{"compound": "gas-phase ligand exchange Ni(acac)2 + SiH3N(CH3)2 → Ni(N(CH3)2)(acac) + SiH3OC(CH3)(CHC(CH3)(O))", "system": "acac: acetylacetonate", "method": "ωB97X-D3(BJ)", "remark": "a ground state's spin is unsure", "entropy of the transition state of step 1 in the 2-step triplet path relative to the isolated reactants at 298 K and 1 bar [J/(mol K)]": -227.1, "ZPE contribution to the activation enthalpy ΔH‡ relative to separated reactants, triplet path, step 1 of 2 [kJ mol⁻¹]": 8.1}
{"compound": "gas-phase ligand exchange Hf(N(CH3)2)4 + SiH2Cl2 → Hf(N(CH3)2)3Cl + SiH2ClN(CH3)2", "method": "ωB97X-D3(BJ)", "ΔS_TS (298 K, 1 bar, singlet, step 2 of 2, vs. separated reactants) [J/(mol K)]": -219.9, "zero-point energy contribution to the transition-state enthalpy relative to the separated reactants (singlet pathway, step 2 of 2) [kJ mol⁻¹]": 13.1}
{"compound": "gas-phase reaction Ru(C2H5)Cp(CO)2 + C6H5OH → Ru(OC6H5)Cp(CO)2 + C2H6", "system": "second reactant: a molecular model of a phenolic hydroxyl; surface modeled: an oxidised carbon mask, or a resist", "method": "ωB97X-D3(BJ)", "ΔS_TS (298 K, 1 bar, singlet, step 1 of 2, vs. separated reactants) [J/(mol K)]": -185.9, "zero-point energy contribution to the transition-state enthalpy relative to the separated reactants (singlet pathway, step 1 of 2) [kJ mol⁻¹]": -11.4}